DFT results

crystal; space group; theory; remark; E_mix (ref. Bi2Sb2Se3Te3 and Bi2As2Se3Te3, both Pm) [meV/atom]
Bi2SbAsSe3Te3; Pm, monoclinic; LDA; doubtful: it includes the strain energy of another functional's geometry; -7.169